compound; symmetry; theory; E_form [eV/atom]
Ca16NdCu31O64; P-1; r²SCAN+U; -1.52
MgCaO2; Pnma, No. 62; r2SCAN meta-GGA; -2.99
Ir2KP2F; I4/mmm, No. 139; r2SCAN meta-GGA; -1.17
Sr2Zr2V2O11; R32; r2SCAN meta-GGA; -3.17
Ca6C9H9Br10Cl2; P-3; r2SCAN meta-GGA; -1.24
AgHF2; Amm2, No. 38; r2SCAN meta-GGA; -1.41
Zr7Sc2N10; Cmcm, No. 63; r2SCAN meta-GGA; -1.96
Cu21La24Sb32; R3, No. 146; r2SCAN meta-GGA; -0.98